Computed values

beta-calcium tetraborate, substitutional Li on the Ca site by r2SCAN with HSE06 band edges (remark: further charges may be stable) → zero-phonon line (ZPL) for electron capture at q = 0 6.93 eV, reorganization energy for electron capture by the q = 0 defect 1.48 eV, average phonon energy for electron capture in charge state 0 115 meV, lower bound on the Huang–Rhys factor S for electron capture in charge state 0 12.9, classical ΔEb for nonradiative electron capture at charge 0 5.00 eV, vertical emission energy for radiative electron capture by the 0 state 5.45 eV
Y6WO12 (R-3), F on O's site, site 18f at 0.03 0.22 0.4 by r2SCAN with HSE06 band edges → PL FWHM (300 K, hole capture, initial charge 0) 0.66 eV